{"compound": "amorphous indium gallium oxide with an atomic In:Ga ratio of 1:2", "system": "In atom (bonded to 5 O at 2.11 to 2.18 Å), defect-free, melt-quenched sample 8", "method": "LAK on r2SCAN geometries", "remark": "such values missed their lab check, which had only other elements; a learned potential made the glass", "¹¹⁵In quadrupolar coupling constant C_Q [MHz]": 256}
{"compound": "Sn diffusion in bulk bcc Mo", "method": "DFT-PBEsol", "remark": "the same calculation in r2SCAN missed its lab check", "E(substitutional Sn) − E(most stable Sn state there) [eV]": 0.00, "energy of the Sn–vacancy complex on Mo sites above the most stable Sn configuration there [eV]": 2.34}
{"compound": "substrate-free 1L-MoSi₂N₄ with one adsorbed Mo atom", "method": "r2SCAN+rVV10", "remark": "such values missed their lab check", "(+/0) CTL above the VBM [eV]": 0.79, "(+/0) CTL below the CBM [eV]": 1.12, "absolute (+1/0) transition level (vacuum level = 0) [eV]": -4.69}
{"compound": "AlN(101̄0):NH₂,H (one NH₂ per top Al, one H per top N) with 6.5 NH₂ nm⁻² → Br", "system": "simulation cell with a 0.93 nm² cross-section parallel to the surface", "method": "r2SCAN+rVV10", "mean QTAIM (Bader) atomic charge of added Br bonded to 1 Al [e]": -0.79, "d(Br-Al), mean for added Br bonded to 1 Al [Å]": 2.292}
{"compound": "amorphous In-Ga oxide (In:Ga = 1:5)", "system": "O atom (of a hydroxyl; neighbours Ga at 1.91 Å (which has 4 O), Ga at 1.95 Å (5 O); H at 0.992 Å; 0.99 Å from the defect) at interstitial H (charge +1; as a hydroxyl; nearest metals Ga at 2.3 Å, Ga at 2.5 Å, Ga at 2.6 Å, Ga at 2.7 Å and Ga at 2.9 Å), 1 eV broadening, energy scale calibrated to ZnO's measured peak", "method": "r2SCAN with a full core hole", "remark": "not checked against measurements; a learned potential made the glass", "maximum cross-section σ_max of the 1st of 3 O K-edge absorption peaks [Mb]": 1.27, "σ_peak (O K-edge, 2nd of 3 peaks) [Mb]": 1.05, "σ_peak (O K-edge XAS, peak 3 of 3) [Mb]": 0.95}
{"compound": "monoclinic HfO₂", "space_group": "P2₁/c", "system": "complex formed by a Ca dopant on a Hf site and a S dopant on an O site, charge -1, spin 1/2, on the O site with 3 Hf at a mean 2.08 Å, about C1 symmetry, nucleus: Hf with 7 O at 2.05 to 2.25 Å and 1 S at 2.75 Å, 2.75 Å from the atom with the most spin", "method": "r2SCAN on HSE06 geometries", "remark": "this charge is never the stable one", "integrated spin magnetization in the atom's Voronoi volume [electrons]": -0.006}
{"compound": "unmodified GaN (101̄0) surface", "system": "ordered monolayer of the phosphonic acid C10H6F17O3P (R-PO(OH)2 → RPO3H* + H*, R = 1H,1H,2H,2H-perfluorodecyl, H* on a surface anion), surface density 3.04 molecules per nm², 1 in each cell", "method": "rev-vdW-DF2", "remark": "this kind of calculation missed its lab check; protons moved, so the layer isn't quite the equation's product", "film thickness from the topmost atom of the uncoated substrate to the topmost atom of the monolayer, ignoring hydrogen [Å]": 13.9}
{"compound": "initially bare bixbyite Y₂O₃(111) after replacing 3.1 O per nm² with S", "system": "simulation cell with a 1.94 nm² cross-section parallel to the surface", "method": "r2SCAN+rVV10", "surface-modification-induced change in vacuum level relative to the electrostatic potential at the slab center [eV]": 1.84}
{"compound": "zircon-type HfSiO₄", "system": "Cu dopant on a Hf site, charge 0, spin 3/2, about Cs symmetry, nucleus: Cu with 6 O at 1.98 to 2.18 Å, part of the defect and with the most spin", "method": "r2SCAN on HSE06 geometries", "remark": "a lower, rearranged state exists; the ground state is unsure", "integrated spin magnetization in the atom's Voronoi volume [electrons]": 1.028}
{"compound": "bixbyite In₂O₃", "system": "complex formed by a C dopant on an O site and H in an interstitial position, charge 0, spin 1/2, about C1 symmetry, nucleus: In with 5 O at 2.12 to 2.22 Å, 1 H at 2.21 Å and 1 C at 2.48 Å, 2.48 Å from the atom with the most spin", "method": "DFT-HSE06", "remark": "this charge is never the stable one", "e²Qq/h of ¹¹⁵In [MHz]": 199, "asymmetry parameter η": 0.19, "integrated spin magnetization in the atom's Voronoi volume [electrons]": 0.028, "net s-electron spin within the atom's projector augmented-wave sphere [electrons]": 0.002, "integrated p spin density inside the atomic PAW sphere [electrons]": 0.014, "d-projected spin magnetization within the atom's PAW sphere [electrons]": 0.011}
{"compound": "Si-O bond breaking by H2O in the water-solvated SiF₃-OSiH₃ cluster model of SiO₂", "system": "with 1 more explicit water, in pure H2O, adduct-forming associative path", "method": "LC-ωPBE-D3(BJ)/SMD//B3LYP-D4", "remark": "this method missed its lab check; the change with temperature is unreliable", "log10 k (Eyring, per bond, k in s⁻¹, 80 °C, pure water)": 3.8, "log10 k (Eyring, per bond, k in s⁻¹, 160 °C, pure water)": 4.0}
{"compound": "gaseous GeF(OH)2", "system": "name: fluorodihydroxogermanium", "method": "binary-encounter-Bethe (BEB) theory on G0W0 levels//ωB97X-D3(BJ)", "remark": "not checked against measurements", "electron collisional ionisation rate coefficient in a Maxwellian plasma with kT_e = 2 eV [m³/s]": 1e-16, "electron collisional ionisation rate coefficient in a Maxwellian plasma with kT_e = 3 eV [m³/s]": 9.7e-16, "electron collisional ionisation rate coefficient in a Maxwellian plasma with kT_e = 5 eV [m³/s]": 7.5e-15, "electron collisional ionisation rate coefficient in a Maxwellian plasma with kT_e = 10 eV [m³/s]": 4.5e-14}
{"compound": "amorphous gallium zinc oxide with an atomic Ga:Zn ratio of 1:5", "system": "Zn atom (bonded to 4 O; 3.45 Å from the defect) at an O vacancy holding one H (charge +1; as H on metal; the missing O was bonded to 4 Zn; nearest metals Zn at 1.6 Å, Zn at 2.0 Å, Zn at 2.1 Å, Zn at 2.9 Å and Zn at 3.5 Å)", "method": "LAK on r2SCAN geometries", "remark": "such values missed their lab check; a learned potential made the glass", "nuclear quadrupole coupling constant C_Q of ⁶⁷Zn [MHz]": 13.4}
{"compound": "Cu_i near the a-HfO₂/a-InGaZn₄O₇ interface", "system": "1.7 Å past interface 2 into the amorphous InGaZn₄O₇, for q = +3 bound to 4 O, for q = +1 bound to 3 O + 2 Zn", "method": "HISS", "remark": "one site in one model; includes a wider rearrangement of the stack; the defect moves or rebonds away from this site; its depth differs with its charge", "effective correlation energy U_eff at charge state +2 [eV]": 1.96}
{"compound": "Cu(P(CH3)3)Cp adsorbed on Al/Cu-terminated η2-CuAl(001) (axes b < c < a)", "method": "RPBE//rev-vdW-DF2", "remark": "the same calculation in rev-vdW-DF2 missed its lab check", "formation energy (against Cu(P(CH3)3)Cp(g)) [eV]": -0.37, "E_form using solid Cu and CH₄, PH₃ and H₂ gases as references [eV]": 8.22}
{"compound": "Ni₃Si", "space_group": "Pm3̄m", "system": "L1₂, (111) plane, [112̄] shear direction, other stresses zero", "method": "DFT-PBEsol", "remark": "past the first instability in r2SCAN", "τ_true at shear strain γ = 7% [GPa]": 5.82, "τ_true at shear strain γ = 10.5% [GPa]": 7.65, "τ_true at shear strain γ = 14% [GPa]": 8.61, "τ_true at shear strain γ = 15.8% [GPa]": 8.72, "τ_true at shear strain γ = 17.5% [GPa]": 8.63, "τ_true at shear strain γ = 19.2% [GPa]": 8.35}
{"compound": "alpha-Al₂O₃", "system": "Hg dopant on an Al site, spin-polarized, total moment 1 μB at charge state -2 and 0 μB at charge state -3", "method": "DFT-r2SCAN", "remark": "such values missed their lab check", "ΔE_rel at q = -2, initial geometry q = -3 [eV]": 1.37, "Huang–Rhys factor S for relaxation in charge state -2 from the geometry of charge state -3": 29, "effective mode energy in charge state -2, one-dimensional -2/-3 configuration coordinate [meV]": 38, "ΔE_rel at q = -3, initial geometry q = -2 [eV]": 1.20, "Huang–Rhys factor S for relaxation in charge state -3 from the geometry of charge state -2": 26, "effective mode energy in charge state -3, one-dimensional -2/-3 configuration coordinate [meV]": 36}
{"compound": "bare wurtzite ZnO(10-10)", "system": "reaction ZnEt* → Zn* + Et* (further dissociation; following ZnEt2 → ZnEt* + Et*; the grafted Zn is bonded to one O of the surface), 1.34 nm² cell", "method": "HSE06-D3(BJ)//r2SCAN+rVV10", "remark": "not checked against measurements; a lower path may exist", "activation energy barrier (Ea) [eV]": 2.34, "reverse barrier height Eb,rev [eV]": 0.11}
{"compound": "CoH(PF₃)₄/CoSi₂(111) (Si-terminated, Si precoverage 6.1 nm⁻²)", "system": "1.49 nm² of surface per periodic cell", "method": "rev-vdW-DF2", "remark": "this method missed its lab check on clean surfaces", "E_ads (negative if bound) [eV]": -0.67, "change in adsorption energy relative to the clean surface (positive = weaker binding) [eV]": -0.12}
{"compound": "hydroxylated (101) face of α-cristobalite SiO₂ with 4.9 OH nm⁻² present as single silanols", "system": "band of the O-H stretch of weakly hydrogen-bonded OH bonded to Si (one mode per cell) at the reacting site before the step O-Ru(C5H5)* + H2O → O-Ru(OH)* + CpH (earlier: RuCp2 binds at O-H and loses Cp as CpH), cell covering 1.6 square nanometres", "method": "DFT-PBEsol", "remark": "not checked against measurements; rough, from few k-points", "absolute IR intensity A per cell (E ∥ surface, both directions summed) [km/mol]": 600}
{"compound": "amorphous indium gallium zinc oxide with an atomic ratio of In:Ga:Zn = 2:1:3", "system": "In atom (bonded to 5 O at 2.09 to 2.24 Å), defect-free, melt-quenched sample 7", "method": "r2SCAN with semicore states", "remark": "such values missed their lab check, which had only other elements; a learned potential made the glass", "¹¹⁵In quadrupolar coupling constant C_Q [MHz]": 316}
{"compound": "vitreous Zr₂Al₂O₇", "system": "one Kr atom, at the bottleneck of one simulation cell, centered 1.01 Å from the nearest atom of the unperturbed glass, shortest guest–host contact Kr···O 2.64 Å", "method": "r2SCAN+rVV10", "remark": "a learned potential made the glass; bonds of the glass change; the gas only turns or shifts at the saddle; the barrier is only a lower bound for its path; a lower path may be missing", "jump length across the barrier [Å]": 0.5, "net displacement of the most displaced host atom in the barrier-crossing event [Å]": 1.7, "energy barrier for that single jump from its higher-energy side at coarser settings [eV]": 0.39, "energy barrier for that single jump from its lower-energy side at coarser settings [eV]": 1.68}
{"compound": "amorphous indium gallium zinc oxide with an atomic ratio of In:Ga:Zn = 4:1:1", "system": "O atom (bonded to 2 Ga and 1 Zn; 3.08 Å from the defect) at an O vacancy holding one H (charge -1; as H on metal; the missing O was bonded to 1 In and 2 Ga; nearest metals Ga at 1.6 Å, In at 1.7 Å, Ga at 2.1 Å, In at 3.5 Å and In at 3.6 Å)", "method": "DFT-r2SCAN", "remark": "such values missed their lab check; a learned potential made the glass; it may ionize in a larger cell; metals trap two of the electrons, and in HSE06 such forms are almost never as stable as charge +1", "nuclear quadrupole coupling constant C_Q of ¹⁷O [MHz]": 5.17, "electric field gradient asymmetry parameter": 0.17}
{"compound": "Zr segregant at the coincidence interface between Ir(111) and β-Si₃N₄(0001)", "system": "one solute per 1.60 nm² of interface, lattice-matched at 25:3 surface cells with a 30° twist, mismatch strain of 3.2% and 3.2% taken up by Si₃N₄", "method": "DFT-r2SCAN", "remark": "not checked against measurements; an idealized interface, with no sites tried inside the Si3N4; the fracture surfaces are metastable; includes a transfer of charge that parted faces wouldn't have", "surface segregation energy, substitutional solute in bulk Ir to the Si₃N₄ fracture surface, negative if bound [eV]": 0.55}